DFT results

Compound & Symmetry & Case & Method & Calculated minimum direct energy gap [eV] & Hole effective mass (harmonic mean over directions) [m_e] \\
\hline
PbGe$_{2}$Cl$_{6}$ & C2/m & -3% strain applied along the [100] axis & HSE06 hybrid DFT & 3.738 & 2.345 \\